transition-state theory on r2SCAN+rVV10 predicts that the reaction [C2H3O2]* + Ru(acac)3 → acac* + [C2H3O2]Ru(acac)2 (Ru(acac)3 = tris(acetylacetonato)ruthenium) at a full inhibitor layer of acetic acid (bound by AcOH + OH* → C2H3O2* + H2O; 3.4 per nm²), less one molecule per cell, on amorphous SiO2 with 4.1 OH per nm² (1.45 nm² cell, gas at 10 Pa) (remark: not checked against measurements; crowded by its periodic images; one patch of a glass that a learned potential made; the slab has a lower form; with estimated vibrations) has a log10 of the rate constant of the reaction from the adsorbed state in s⁻¹ (250 °C) of -10.7.
transition-state theory on rev-vdW-DF2//r2SCAN+rVV10 gives the reaction MoCl5 → MoCl4* + Cl* on Ge(100)-2×1:H, with a single H on every dimer atom (lateral cell area 1.28 nm², under 10 Pa of gas) (remark: this method missed its lab check on sticking probabilities; a lower path may exist; an electron probably moves on adsorption; with estimated vibrations) a log10 of the rate constant of the reaction from the adsorbed state in s⁻¹ (250 °C) of 2.9.
transition-state theory on rev-vdW-DF2//r2SCAN+rVV10 gives the reaction MoO2(acac)2 → C10H13MoO6* + H* (by C-H scission, with the H going to the surface's N; MoO2(acac)2 = bis(acetylacetonato)dioxomolybdenum) on clean TiN(100) (lateral cell area 1.78 nm², under 10 Pa of gas) (remark: this method missed its lab check on sticking probabilities; crowded by its periodic images; the adsorbed molecule has a nearly broken bond; with estimated vibrations) a log10 of the rate constant of the reaction from the adsorbed state in s⁻¹ (250 °C) of 2.2.
transition-state theory on rev-vdW-DF2//r2SCAN+rVV10 gives the reaction MoO2Cl2 → MoO2Cl* + Cl* at a full inhibitor layer of butanethiol (bound by BuSH → C4H9S* + ½ H2; 6.1 per nm²), less one molecule per cell, on clean tungsten (110) surface (lateral cell area 1.48 nm², under 10 Pa of gas) (remark: not checked against measurements; from a constrained structure, not a true saddle; the adsorbed precursor is ionized, so this holds only at about one per cell; the inhibitors move aside, over an unknown barrier; the reference layer relaxed to a lower form; the top may be a constrained point on the way into the layer; with estimated vibrations) a log10 of the rate constant of the reaction from the adsorbed state in s⁻¹ (400 °C) of 10.3.
transition-state theory on rev-vdW-DF2//r2SCAN+rVV10 predicts that the reaction [C3H4F3S]* + HfCl4 → Cl* + [C3H4F3S]HfCl3 at a full inhibitor layer of CF3C2H4SH (bound by CF3C2H4SH + OH* → C3H4SF3* + H2O; 3.3 per nm²), less one molecule per cell, on amorphous HfO2 with 6.7 OH per nm² (1.19 nm² cell, gas at 10 Pa) (remark: not checked against measurements; from a constrained structure, not a true saddle; one patch of a glass that a learned potential made; the constraint may raise the top; the products lie above the transition state; with estimated vibrations) has a log10 of the rate constant of the reaction from the adsorbed state in s⁻¹ (250 °C) of -2.7.
transition-state theory on optB88-vdW//r2SCAN+rVV10 gives the reaction Ru(PhEt)(Et-chd) → Ru(PhEt)* + Et-chd* (Ru(PhEt)(Et-chd) = (1-ethyl-1,4-cyclohexadiene)(ethylbenzene)ruthenium) at a full inhibitor layer of acetic acid (bound by AcOH → C2H3O2* + ½ H2; 6.7 per nm²), less one molecule per cell, on clean copper (111) surface (lateral cell area 1.48 nm², under 10 Pa of gas) (remark: not checked against measurements; a surface atom is drawn up, over an unknown barrier; from a constrained structure, not a true saddle; the inhibitors move aside, over an unknown barrier; with estimated vibrations) a log10 of the rate constant of the reaction from the adsorbed state in s⁻¹ (250 °C) of -10.8.
transition-state theory on optB88-vdW//r2SCAN+rVV10 predicts that the reaction HfCp(NMe2)3 → Hf(C5H5)(NMe2)2* + NMe2* (HfCp(NMe2)3 = (cyclopentadienyl)tris(dimethylamido)hafnium) at a full inhibitor layer of octylphosphonic acid (bound by OctPO3H2 → PC8H18O3* + ½ H2; 5.7 per nm²) on clean ruthenium (0001) surface (lateral cell area 1.57 nm², under 10 Pa of gas) (remark: not checked against measurements; a surface atom is drawn up, over an unknown barrier; from a constrained structure, not a true saddle; with estimated vibrations) has a log10 of the rate constant of the reaction from the adsorbed state in s⁻¹ (250 °C) of -87.7.
transition-state theory on r2SCAN+rVV10 predicts that the reaction O-H* + Ru(EtCp)(dmpd) → O-Ru(dmpd)* + EtCpH (Ru(EtCp)(dmpd) = (2,4-dimethylpentadienyl)(ethylcyclopentadienyl)ruthenium) on Cu2O(100) with a bridging OH density of 5.6 nm⁻², as a model of the native oxide on Cu (lateral cell area 1.43 nm², under 10 Pa of gas) (remark: this method missed its lab check on sticking probabilities; a higher saddle may lie on the way; crowded by its periodic images) has a log10 of the rate constant of the reaction from the adsorbed state in s⁻¹ (250 °C) of -4.0.